DFT results

When Hf on Si's site next to interstitial O in β-Si3N4 in P63/m is calculated with r2SCAN, the metastable transition level above valence band (0/-1) is 1.81 eV and the metastable transition level above valence band (-1/-2) is 1.44 eV.

We ran r²SCAN with HSE06 band edges on chromium substituting for zinc in BiO6VZn2 in P-1 (2i site, fractional coordinates 0.28, 0.39, 0.67, growth regime where this defect forms most readily) and found that its formation energy with Fermi level at valence band top (charge +4) is -4.27 eV, its formation energy with Fermi level at valence band top (charge +3) is -3.90 eV, its formation energy with Fermi level at valence band top (charge +2) is -2.91 eV, its formation energy with Fermi level at valence band top (charge +1) is -0.79 eV, its formation energy with Fermi level at valence band top (charge 0) is 1.96 eV and its formation energy with Fermi level at valence band top (charge -1) is 5.35 eV.